{"compound": "TiHgO3", "space_group": "P21/c", "method": "DD-r²SCANH with spin-orbit coupling", "DD-r2SCANH minimum direct gap minus fundamental gap [eV]": 0.03}
{"compound": "BeZnSi2N4", "space_group": "Pc", "method": "DD-r²SCANH with spin-orbit coupling", "DD-r2SCANH minimum direct gap minus fundamental gap [eV]": 0.00}
{"compound": "Ba2(O2)(OH)2", "space_group": "P21/c", "method": "DD-r²SCANH with spin-orbit coupling", "DD-r2SCANH minimum direct gap minus fundamental gap [eV]": 0.15}
{"compound": "UZnO4", "space_group": "Imma", "method": "DD-r²SCANH with spin-orbit coupling", "DD-r2SCANH minimum direct gap minus fundamental gap [eV]": 0.03}